First-principles data

Compound; Symmetry; Case; Functional; Remark; Result
α-cristobalite SiO2(101) with 4.9 F atoms per nm²; -; ligand transfer F* + SiBr(CH3)3 → Br* + SiF(CH3)3, which hands Br to a top Si atom (originally bonded to 3 O and 1 F), surface area of 1.63 nm² per cell; rev-vdW-DF2//r2SCAN+rVV10; r2SCAN+rVV10 missed its lab check on barriers; "activation barrier relative to the adsorbed state 1.84 eV; transition state energy with respect to the separated reactants 1.47 eV; barrier for the reverse step, starting from the adsorbed products 1.58 eV; max_(i<j) (Ej − Ei) along the reaction path, including desorption 1.84 eV"
interstitial H in amorphous Ga-Sn-Zn oxide (Ga:Sn:Zn = 1:2:4); -; mean over sites; HSE06 (relaxed in HSE06); "a learned potential made the glass; not checked against measurements"; "lowest single-hop barrier, charge +1, proton hopping to another O 0.74 eV; smallest activation energy for an elementary H jump between metal cations, charge state -1 0.83 eV"
diamond cubic elemental silicon; Fd-3m; Bi-vacancy complex, charge 0, spin 1/2, about Cs symmetry, nucleus: Si with 3 Si at 2.34 to 2.35 Å, 3.85 Å from the atom with the most spin; HSE06; "the ground state is unsure; may be spin-contaminated; rough, as it's sensitive to the k-mesh; the isotropic part lacks core polarization"; "A_iso(²⁹Si) 241 MHz; axial spin-dipolar term b of the ²⁹Si A-tensor (A∥ = a_iso + 2b) 46.0 MHz"
a shorted capacitor of polar (Pca21) HfO2 (001) between W(110) electrodes; -; 8 cation planes thick, bcc W strained to fit the film, abrupt single-domain model, polarization counted from cubic fluorite, with 1/2 O removed for each outermost cation at its top interface; TASK on r2SCAN+rVV10 geometries; not checked against measurements; up-minus-down polarization difference in n-type SBH, averaged over both electrodes -0.57 eV
a-InGaZnO (In:Ga:Zn = 1:1:2); -; "Zn atom (bonded to 4 O; 3.33 Å from the defect) at an O vacancy (charge +2; the missing O was bonded to 1 In, 1 Ga and 1 Zn; nearest metals In at 2.2 Å, Ga at 2.3 Å, Zn at 2.4 Å, Zn at 3.2 Å and Zn at 3.3 Å)"; r2SCAN; "such values missed their lab check; a learned potential made the glass"; "⁶⁷Zn NQCC (C_Q) -12.7 MHz; asymmetry parameter of the nuclear quadrupole interaction 0.87"
4H-carborundum; -; Si-site Be, 4H polytype, charge -1, spin 1/2, on the hexagonal site of Si, about Cs symmetry, nucleus: C with 3 Si at 1.85 to 1.86 Å, with the most spin; HSE06; -; "¹³C Fermi contact term a 74.2 MHz; ¹³C anisotropic hyperfine parameter b (A∥ = a + 2b) 52.6 MHz; Voronoi spin population of the atom 0.576 electrons; atomic s spin population ρs (PAW sphere) 0.021 electrons; p-orbital spin population in the atom's PAW sphere 0.298 electrons"
single chlorine atom on a suspended single-layer 1H-WS2 membrane with one sulfur atom missing from its upper side; -; arriving from the lower side, at its landing site; rev-vdW-DF2 on r2SCAN+rVV10 geometries; -; total magnetic moment 1 Bohr magnetons
initially bare GaN(10-10), after replacing 2 N by 3 O at 3.0 places per nm²; -; reaction 2 N(surface) + 3 H2O(g) → 3 O(surface) + 2 NH3(g), surface area of 0.99 nm² per cell; HSE06//r2SCAN+rVV10; not checked against measurements; "average ΔE of reaction over the coverage range from zero to the present coverage -2.73 eV; coverage-averaged reaction energy, 2.0 nm⁻² → this coverage -2.38 eV"
the product complex of the gas-phase ligand exchange GaF3 + GeH4 → GaHF2 + GeH3F; -; singlet; ωB97X-D3(BJ); -; "Ga-F bond length (bond that breaks during the reaction) 2.04 Å; Ga-F Mayer bond order (bond broken by the reaction) 0.33; Ge-H bond length (bond that breaks during the reaction) 4.46 Å; Ge-H Mayer bond order (bond broken by the reaction) 0.00; Ga–H distance (bond formed in the reaction) 1.54 Å; Mayer bond order of the Ga–H bond formed in the reaction 0.97"
CO on clean InAs(110); -; adsorbed as the whole molecule, 0.64 per square nanometre; r2SCAN+rVV10; -; "total Bader charge summed over the adsorbate atoms, net of nuclear charge -0.01 e; E_vac(after adsorption) − E_vac(before adsorption) -0.14 eV"
H-decorated B_Si near the interface of SiO2 on Si(001), interface model 2; -; depth in Si = 2.8 Å, relative to interface 1; r2SCAN; "one site in one model; includes a wider rearrangement of the stack; not checked against measurements"; "Eb (positive if bound) vs. H_i at a depth of 7.0 Å in Si, at EF = Ev(Si) 1.08 eV; binding energy Eb vs. H_i located 7.0 Å into the Si (EF at mid-gap of Si, positive = bound) 1.08 eV; energy gained on trapping H from an interstitial site 7.0 Å deep in the Si with EF at the bottom of the Si conduction band 0.71 eV"
O_i in a-Ga-Zn-O (Ga:Zn = 1:5); -; -; HISS; "a learned potential made the glass; not checked against measurements; it may sooner change its charge at some sites; a lower hop is often missed"; standard deviation over sites of the lowest single-hop barrier (charge -2, the spare oxide ion moves on) 0.33 eV
amorphous In-Zn mixed oxide with a molar In-to-Zn ratio of 1:5; -; "Zn atom (neighbours O at 1.91, 1.93 and 2.02 Å; H at 1.71 Å; nearest metal Zn at 2.72 Å; 1.71 Å from the defect) at interstitial H (charge -1; as H on metal; nearest metals Zn at 1.7 Å, In at 1.9 Å, Zn at 2.7 Å, Zn at 2.8 Å and Zn at 3.0 Å)"; HSE06 on r2SCAN geometries; "such values missed their lab check; a learned potential made the glass; usually not the lowest form at this charge; includes a lasting rearrangement of the glass"; "⁶⁷Zn NQCC (C_Q) -23.5 MHz; asymmetry parameter of the nuclear quadrupole interaction 0.63"
cubic La2O3; Ia-3; Sb on La's site, on the 8a site with 6 O neighbours at a mean 2.45 Å; G₀W₀@r2SCAN + r2SCAN relaxation energies; "r2SCAN misplaces the host's 4f levels; the host's gap may be too narrow; not converged with the cell's size; not checked against measurements"; "(2+/0) level relative to the valence band maximum 2.91 eV; (0/2-) level relative to the valence band maximum 4.19 eV"
Mn-substituted In2O3 (Ia-3, 3.12% of In atoms replaced, dopant density 9.5×10²⁰ cm⁻³); -; periodic supercell, dopant charge state q = 0, site next to 6 O, undoped r2SCAN cell parameters, site point group 2, SOC not included; r2SCAN; "not checked against measurements; another form is close in energy, and other methods may prefer it"; "first moment of the majority-spin Mn d-derived conduction-band level, measured from the VBM 2.59 eV; low-energy edge of the majority-spin manganese d level in the conduction band, referenced to the valence band top 2.57 eV; top of the majority-spin Mn d level in the conduction band above the valence band edge 2.62 eV; occupancy of the majority-spin Mn d-like state in the CB 0.0 %; manganese share of the majority-spin Mn d band in the conduction band 58 %"
O vacancy in amorphous In–Ga–Zn–O with a cation ratio In:Ga:Zn of 1:4:1; -; realization no. 6 of the 174-atom cell; r2SCAN + transition-state theory; "a learned potential made the glass; not checked against measurements; corrected for the glass's own relaxation"; Arrhenius pre-exponential of the diffusivity as log10(D0 in cm²/s), q = +2, T = 100–400 °C -1.6
a-InGaZnO (In:Ga:Zn = 2:3:1); -; "O atom (bonded to 1 In and 3 Ga; 3.13 Å from the defect) at an O vacancy (charge 0; the missing O was bonded to 1 In and 2 Ga; nearest metals Ga at 1.5 Å, In at 1.9 Å, Ga at 2.4 Å, Ga at 3.3 Å and Ga at 3.7 Å)"; r2SCAN; "such values missed their lab check; a learned potential made the glass"; "¹⁷O quadrupole coupling constant (C_Q) -3.24 MHz; asymmetry parameter of the nuclear quadrupole interaction 0.24"
a free-standing (010) film of 6 cation layers cut from polar orthorhombic (Pca21) Hf0.5Zr0.5O2; -; polar axis c, Hf and Zr in alternate planes, 2×1 cell, bare, doped with 2 La for Hf and 1 O vacancy per 53 Å² cell, dopants in the second cation layer; r2SCAN+rVV10; "not checked against measurements; includes a move of the O vacancy to the surface"; "mean change on doping in the bond vectors of cation layer 1, counted from the face near the dopants 0.69 Å; mean change on doping in the bond vectors of cation layer 2, counted from the face near the dopants 0.67 Å; mean change on doping in the bond vectors of cation layer 3, counted from the face near the dopants 0.44 Å; mean change on doping in the bond vectors of cation layer 4, counted from the face near the dopants 0.27 Å; mean change on doping in the bond vectors of cation layer 5, counted from the face near the dopants 0.12 Å; mean change on doping in the bond vectors of cation layer 6, counted from the face near the dopants 0.04 Å"
elementary step MoO2Cl2* → MoOCl2* + O* on C2H5-covered Mo(110) with 3.6 preadsorbed C2H5 per nm²; -; in-plane cell area 1.12 nm²; rev-vdW-DF2; the layer rearranges into a higher form than its reference, and a lower one may exist; "transition-state Mo–O bond length for the bond being broken 2.72 Å; TS imaginary mode frequency with a frozen slab (absolute value) 69 cm^-1; net Bader charge of the adsorbate at the transition state -2.25 e; ΔE_ZPE‡ for the forward reaction -0.01 eV"
tungsten monocarbide (WC); P-6m2; free-standing 3.03 nm thick (10-10) film, 24-atomic-layer slab, asymmetrically terminated, topmost layer C; RPBE on rescaled r2SCAN geometries; this method missed its lab check on elements' work functions; electron work function W, mean of the top and bottom sides 5.24 eV
amorphous In-Ga-Zn oxide (In:Ga:Zn = 2:1:2); -; "O atom (neighbours Ga at 1.93 Å (which has 3 O), In at 2.06 Å (5 O), In at 2.08 Å (4 O); 2.99 Å from the defect) at an O vacancy (charge 0; the missing O was bonded to 1 In, 1 Ga and 1 Zn; nearest metals Ga at 1.7 Å, Zn at 1.8 Å, Zn at 2.6 Å, In at 2.9 Å and Ga at 3.7 Å), 1 eV broadening, energy scale calibrated to ZnO's measured peak"; r2SCAN with a full core hole; "not checked against measurements; a learned potential made the glass"; "O K-edge XAS peak cross-section (1st of 2 peaks) 0.96 Mb; oxygen K-edge photoabsorption cross section at peak 2 of 2 0.67 Mb"
amorphous InGaZnO4 with a surface OH density of 6.9 nm⁻²; -; intact adsorbed (3-dimethylaminopropyl)dimethylindium, coverage 0.86 × 10¹⁴ cm⁻²; r2SCAN on r2SCAN+rVV10 geometries; "one small patch, and a learned potential made the glass; the surface is metastable, as it has a lower form; partly dissociated, with a bond stretched by over 18%; a bond of the surface opens"; change in the vacuum energy level from the adsorbate-free to the adsorbate-covered surface 0.04 eV
amorphous Ga-Zn mixed oxide with a molar Ga-to-Zn ratio of 1:2; -; O atom (neighbours Zn at 1.91 Å (which has 4 O), Ga at 1.95 Å (5 O), Zn at 2.01 Å (4 O), Zn at 2.02 Å (5 O)), quenched structure 4, no defects, broadening of 1 eV, energy axis shifted so the ZnO peak matches experiment; LAK with a full core hole on r2SCAN geometries; "such values missed their lab check; a learned potential made the glass"; "photon energy at which the O K-edge absorption cross section first reaches 0.25 Mb 532.57 eV; centre of gravity of the oxygen K-edge X-ray absorption spectrum over 528–548 eV 539.02 eV; energy position of peak 1 of 4 in the O K-edge X-ray absorption near-edge structure 534.4 eV; O K-edge XAS peak position (peak 2 of 4) 538.2 eV; photon energy at the 3rd of 4 O K-edge absorption maxima 541.1 eV; O K-edge XAS peak position (4th of 4 peaks) 544.4 eV"
gaseous BH2(NEt2); -; name: (diethylamino)borane; binary-encounter-Bethe (BEB) theory on G0W0 levels//ωB97X-D3(BJ); not checked against measurements; "rate coefficient for ionization by electron impact (Maxwell–Boltzmann distribution, k_BT_e = 2 eV) 2.8e-16 m³/s; rate coefficient for ionization by electron impact (Maxwell–Boltzmann distribution, k_BT_e = 3 eV) 2.6e-15 m³/s; rate coefficient for ionization by electron impact (Maxwell–Boltzmann distribution, k_BT_e = 5 eV) 1.9e-14 m³/s; rate coefficient for ionization by electron impact (Maxwell–Boltzmann distribution, k_BT_e = 10 eV) 1.1e-13 m³/s"
pristine CoSi2(111) terminated by a complete Si–Co–Si triple layer; -; Cl atom (bonded to Si and Co of the surface) of reacted MoOCl4 (split into Cl2MoO (on Co and Si), Cl (on Si) and Cl (on Co and Si)), coverage 0.91 × 10¹⁴ cm⁻²; r2SCAN+rVV10; other products may be lower; "r(Cl_ads–Si_surf) 2.14 Å; r(Cl_ads–Co_surf) 2.42 Å; vertical position with respect to the top non-H surface atom prior to adsorption 1.7 Å"
O-deficient orthorhombic Pca2_1 ZrO2 with uncompensated vacancies on 1.56% of the O sites; -; biaxially strained (+2%) (001) film, Zr32O63 cell, single-domain reversal with the polar and non-polar spacer layers swapping roles; PBEsol; not checked against measurements; "polarization switching barrier 27.1 meV per formula unit; energy offset of the reversed-polarization state from the starting state, without dopant migration 8.7 meV per formula unit; spontaneous polarisation along c, taken as half the switched charge 47.6 μC/cm²"
the reaction Si2H6* → SiH3SiH2* + H* on Rh(211) precovered with 1.7 hfac per nm²; -; 1.78 nm² cell, hfac: hexafluoroacetylacetonate; harmonic transition-state theory on optB88-vdW//rev-vdW-DF2; "the same calculation in rev-vdW-DF2 missed its lab check on clean surfaces' barriers; an adsorbed state may be short-lived; only a state on top of the layer, and a chemisorbed one may have been missed; it may split as it lands; the layer has a lower arrangement that the search missed; the search may have missed a lower arrangement of the layer; the saddle is mainly another motion than the bond's breaking"; "200 °C forward rate constant, log10(k/s⁻¹) 8.7; 300 °C forward rate constant, log10(k/s⁻¹) 9.0; 400 °C forward rate constant, log10(k/s⁻¹) 9.3"
clean (0001) surface of cobalt; -; "C atom (bonded to 3 H and N; one of 6 alike) of intact adsorbed SiH(NMe2)3, coverage 1.19 × 10¹⁴ cm⁻²"; r2SCAN on r2SCAN+rVV10 geometries; at best metastable, as a reacted form is lower; "net Bader charge of the carbon atom in the ground state 0.40 e; highest minus lowest initial-state C 1s core-level shift (CLS) among like atoms 0.10 eV"
amorphous In-Ga-Zn oxide (In:Ga:Zn = 1:3:2); -; "Ga atom (bonded to 4 O; to 5 O without the defect; 2.00 Å from the defect) at an O vacancy (charge 0; the missing O was bonded to 1 In, 1 Ga and 2 Zn; nearest metals In at 1.5 Å, Zn at 1.8 Å, Ga at 2.0 Å, Zn at 2.5 Å and Ga at 3.6 Å)"; HSE06 on r2SCAN geometries; "such values missed their lab check; a learned potential made the glass"; ⁷¹Ga quadrupole coupling constant (C_Q) 18.5 MHz
amorphous In-Ga-Zn oxide (In:Ga:Zn = 3:1:1); -; "O atom (bonded to 2 In and 2 Zn; 2.97 Å from the defect) at an O vacancy with one H 2.2 Å away (charge -1; as H on metal; the missing O was bonded to 2 In and 1 Zn; the metals nearest to the vacant site are In at 1.6 Å, Zn at 1.7 Å, In at 2.4 Å, Ga at 3.3 Å and In at 3.5 Å)"; HSE06 on r2SCAN geometries; "such values missed their lab check; a learned potential made the glass; it may ionize in a larger cell; metals trap two of the electrons, and in HSE06 such forms are almost never as stable as charge +1"; ¹⁷O quadrupole coupling constant (C_Q) 2.77 MHz
SiH(OH)2–GeH3 + H2O (aqueous Si–Ge cleavage assisted by H3PO4, SiGe cluster model); -; explicit solvation by 3 further H2O, 1 mol dm⁻³ etchant, by an associative mechanism; PBE0-D3(BJ)/SMD//B3LYP-D4; this method missed its lab check; "Gibbs energy change ΔG for forming the prereaction complex from the separated reactants at 25 °C 14.9 kJ mol⁻¹; Gibbs free energy of the first intermediate (adduct) relative to the separated reactants at 25 °C 73.2 kJ mol⁻¹; free energy of the second transition state (Si–Ge bond breaking) relative to the isolated reactants at 25 °C 81.2 kJ mol⁻¹; G(INT2) − G(separated reactants) at 25 °C (bond broken, new group on the center) 58.1 kJ mol⁻¹; ΔGPC relative to isolated reactants (T = 25 °C) -65.4 kJ mol⁻¹"
HfO2; Pca21; N on O's site next to Sc on Hf's site, charge +3, spin 1/2, on the O site with 3 Hf at a mean 2.10 Å, about C1 symmetry, nucleus: O with 4 Hf at 2.11 to 2.34 Å, 3.61 Å from the atom with the most spin; r2SCAN on HSE06 geometries; "the electron may be partly the host's own; in a test radical the isotropic part was over 25% off the all-electron value"; "¹⁷O hyperfine coupling (Axx + Ayy + Azz)/3 -4.05 MHz; anisotropic ¹⁷O hyperfine coupling constant b (A∥ = a + 2b) -1.85 MHz"